Computed values

Zn substituting for Rh at the Σ5 (310)[001] symmetric tilt grain boundary in RhAl with the CsCl structure, areal solute density 1/0.84 nm⁻² by DFT-PBEsol (remark: not checked against measurements) -> segregation energy from a substitutional site in bulk RhAl (negative if bound) (most stable site) -1.58 eV
hydroxyl-covered monoclinic HfO2(001) with a bridging OH density of 7.6 × 10¹⁴ cm⁻², surface Hf atom (bonded to 6 O; 1.5 Å below the adsorbate-free surface's top heavy atom) beside reacted Zr(NMe2)4 (turned into C8H26N4Zr (with H2 from the slab, on O)), adsorbed at a surface density of 0.95 × 10¹⁴ per cm² by HSE06 ΔSCF on r²SCAN+rVV10 geometries (remark: its lab check passed, but had no case like this; its calibration, in a metal, may not carry over; other products may be lower; less sure for a transition metal in a compound) -> core-level Hf 4f7/2 binding energy (from the vacuum level of the adsorbate-free surface, calibrated to one measured line) 21.07 eV
clean TiN(100), ordered monolayer of the amine C4H11N (R-NH2 → RNH2*, R = butyl) by r²SCAN+rVV10 on rev-vdW-DF2 geometries (remark: this kind of calculation missed its lab check) -> packing density with the lowest energy per molecule (out of 3.2, 3.74 and 4.48) 3.20 molecules/nm²
diamond cubic Si (Fd-3m, #227), B-Bi pair (BSi–BiSi), lowest-energy configuration for each charge state by DFT-r2SCAN -> relaxation volume (charge 0) -1.2 Å³, slope of the formation energy with tensile biaxial strain in the (001) plane (charge 0) 9 meV/%, slope of the formation energy with tensile strain under uniaxial stress along [110] (charge 0, minimum over orientations) -3 meV/%, slope of the formation energy with tensile strain under uniaxial stress along [110] (charge 0, maximum over orientations) 12 meV/%
cubic BN (F-43m, #216), Mg-H pair (Mg_B–H_i), charge -1, spin 1/2, about C3v symmetry, nucleus: N with 4 B at 1.54 to 1.57 Å, 3.17 Å from the atom with the most spin, mean of 3 alike by DFT-HSE06 (remark: this charge is never the stable one) -> principal ¹⁴N hyperfine value (smallest in size) 5.45 MHz, principal ¹⁴N hyperfine value (middle in size) 5.48 MHz, principal ¹⁴N hyperfine value (largest in size) 7.07 MHz, core-polarization part of the isotropic ¹⁴N hyperfine coupling -0.31 MHz
reaction WO2Cl2* + Si* → WO2Cl* + SiCl* on Si-terminated tetragonal WSi2(112) precovered with 12.9 O per nm², supercell area of 1.24 nm² by rev-vdW-DF2 (remark: this method missed its lab check on clean surfaces' barriers; the surface itself rearranges; the layer rearranges into a higher form than its reference, and a lower one may exist; an adsorbed state may be short-lived; the barrier may be far too high, as the path may not begin at the reactant's lowest pose; may include a further rebuilding of the surface; only an estimate, as no saddle converged) -> reverse activation barrier from the separately adsorbed products 4.29 eV
orthorhombic YCoSi2 (Cmcm, #63) by RPBE (remark: not checked against measurements) -> Fermi surface area summed over both spins 23.9 Å⁻², mean Fermi velocity 5.29 ×10⁵ m/s, density of states at the Fermi level 0.490 states/(eV atom)
Ta(NMe2)5 adsorbed on Ge(100)-(2×1), with one OH and one H on each dimer, and every OH on the same side of the row, coverage 0.78 per nm², reacted: split into TaC8H25N4O (with OH from the surface, unbound) and C2H6N (on Ge), 1 Ta-N bond opened by r²SCAN+rVV10 (remark: not checked against measurements; other products may be lower) -> reactive adsorption energy from the gas (negative if exothermic) -1.20 eV
N/F anion-codoped Pca21 Hf0.5Zr0.5O2, N on 1.56% and F on 1.56% of the anion sublattice, stress-free, one SQS (Hf16Zr16O62NF), homogeneous switching, polar layers become spacers and spacers become polar by r²SCAN+rVV10 -> mean travel of the anions relative to the cations 0.566 Å, effective charge of an anion over its travel -1.95 e
gaseous pyridine by binary-encounter-Bethe (BEB) theory on G0W0 levels//ωB97X-D3(BJ) (remark: this method missed its lab check) -> peak total electron-impact ionization cross section 13.3 Å²
reaction of H3PO4 with SiF3–OSi(OH)3 (model compound for SiO2) that cleaves the Si–O linkage in aqueous solution, 1 M etchant, 6 more waters treated explicitly, associative channel by ωB97M-V/SMD//B3LYP-D4 (remark: this method missed its lab check) -> Gibbs energy of the reactant complex relative to the separated reactants (25 °C) 16.5 kJ/mol, Gibbs energy of the first intermediate relative to the separated reactants (adduct, 25 °C) 12.6 kJ/mol, Gibbs energy of the second transition state relative to the separated reactants (Si-O forms, 25 °C) 24.0 kJ/mol, Gibbs energy of the second intermediate relative to the separated reactants (adduct, 25 °C) 4.3 kJ/mol, Gibbs energy of the third transition state relative to the separated reactants (H transfer, 25 °C) 23.7 kJ/mol, Gibbs energy of the third intermediate relative to the separated reactants (adduct, 25 °C) 15.5 kJ/mol
solid Pr(C13H23)3 (C13H23 has SMILES C=C(C=C([CH2-])C(C)(C)C)C(C)(C)C), molecular solid crystallizing in P-1, primitive cell containing 2 formula units by r²SCAN-D4//rev-vdW-DF2 (remark: the same calculation in rev-vdW-DF2 missed its lab check on differences between like compounds) -> static sublimation energy (no vibrations) 145.0 kJ/mol, sublimation enthalpy at 298 K (estimated as the static energy minus 2RT) 140.1 kJ/mol, D4 dispersion part of the static sublimation energy 111.3 kJ/mol